First-principles data

formula, space group, case, lab value, method, remark, result
silver(I) iodide (AgI), "I-4m2, No. 119", "S_I center, under +3% of biaxial strain in the (001) plane, 1 in 16", "undoped AgI (wurtzite, P63mc): band gap 2.8 eV (300 K)", PBE, -, calculated widest band gap in the vicinity of the Fermi level 1.176 eV; calculated gap between the highest occupied and lowest unoccupied levels 0.000 eV
HfGe2, Cmcm, "(001) surface, 9.4 Å film", -, r2SCAN, -, surface energy 1.2 J/m2
MoSi3C4, "Cm, No. 8", "Ga_Si center (site 5 of 6), 1 in 12", -, r2SCAN, doubtful: the cell isn't fully relaxed, substitution energy E_sub 1.3 eV
GST-124 (GeSb2Te4), -, isolated sheet, -, rSCAN, doubtful, VBM depth below vacuum 4.7 eV
SnHfGeSiO8, "Imm2, No. 44", -, -, PBE, doubtful: it includes the strain energy of another functional's geometry, mixing energy relative to SnGe2SiO8 and SnHf2SiO8 in the Imm2 structure 14.96 meV per atom
(100) NiFe surface, "C2/m, No. 12", 4.1 Å film, -, PBEsol, -, work function Φ 5.0 eV
fluorite CdF2, Fm-3m, "(110) surface, 7.7 Å film", -, PBE, -, nearest-neighbor distance averaged over all atoms 2.311 angstrom; height difference between the highest and lowest nuclei in the film 5.905 angstrom; separation of the closest pair of atoms 2.278 angstrom
LuZrPt3Au, "Cm, No. 8", -, -, SevenNet-l3i5 (machine-learned potential), -, bulk modulus 149 GPa
tiemannite (mercuric selenide), -, "(110) facet, 11.1 Å film", bulk HgSe (F-43m): band gap 0.0 eV (zero-gap material), HSE06, -, "calculated direct gap Eg,dir 0.944 eV"
GaBSb2, R3m, "neutral Ga vacancy, 28-atom cell, from the pure elements", -, r2SCAN, doubtful: it includes the strain energy of another functional's geometry, defect formation energy 0.6 eV
(10-10) Na3As-type trisodium antimonide surface, -, 13.9 Å film, -, PBE, -, surface energy 0.6 J/m2
Ge3Sn, "P3m1, No. 156", -, -, GFN1-xTB (tight binding), -, volume 26 Å³ per atom
MgZn3Si4O12, "C2, No. 5", -, -, HSE06@PBE, -, calculated bandgap 5.8 eV
Ni4GeSi3, Amm2, "Al substituting for Si (6-fold site), 16.7% Al", -, SCAN, -, "near-Fermi-level density of states (DOS, window half-width ≈ 0.4 eV) 0.217 states/eV per atom"
MgCdInGa3O8, "R3m, No. 160", -, -, PBEsol, doubtful, hole effective mass mh* harmonically averaged over directions 3.572 m₀
GaAl3As4, P2/m, "Pb substituting for Al (site 3 of 3), 1 in 12", -, PBE+D3(BJ), doubtful: it includes the strain energy of another functional's geometry, substitution energy E_sub 1.4 eV